## AlN, vacancy–beryllium complex (V_Al–Be_Al), charge -1, spin 3/2, about Cs symmetry, nucleus: Al with 4 N at 1.87 to 1.91 Å, 3.67 Å from the atom with the most spin, mean of 2 alike
r²SCAN on HSE06 geometries results
remark: a state with opposed spins is lower; the ground state is unsure
²⁷Al CQ: 4.32 MHz
spin density integrated over the atom's Voronoi cell: -0.001 electrons